Computed values

## AgNbS₂ (silver niobium sulfide) (space group P6₃/mmc, No. 194)
DFT (r2SCAN) results
main component V_zz of the EFG tensor at S: 3.76 ×10²¹ V/m²
EFG asymmetry parameter η at the S site: 0.00
absolute value of eQV_zz/h at the sulfur nucleus: 6.31 MHz
highest pure quadrupole resonance frequency of sulfur: 3.15 MHz

## Ba₆Ir₂Au intermetallic (space group P3̄1m, No. 162)
DFT (r2SCAN) results
volume per atom: 43.7 Å³ per atom

## Ti₂MnCu intermetallic (space group P4/mmm, No. 123)
DFT (r2SCAN) results
reflectance trough wavelength: 490 nm
dip reflectance: 45 %

## Mg₂Ir₃PtGe₄ (magnesium iridium platinum germanide) (space group P4̄m2, No. 115)
DFT (r2SCAN) results
width of the hyperbolic region: 0.00 eV
mean imaginary part of the interband dielectric function from 800 to 2500 nm: 38